Mg2Al2S3Te2 in P-3m1, sheet, 1 layer; r²SCAN+D3(BJ); electron affinity χ: 2.62 eV
Po2Bi2S in R-3m, sheet, 2 layers; rev-vdW-DF2; electron affinity χ: 4.64 eV
Tl2SrO2 in R-3m, isolated sheet, 1-layer; vdW-DF-cx; electron affinity χ: 2.64 eV
Y2OBr2 in C2/m, isolated sheet, 1-layer; r²SCAN+D3(BJ); electron affinity χ: 4.17 eV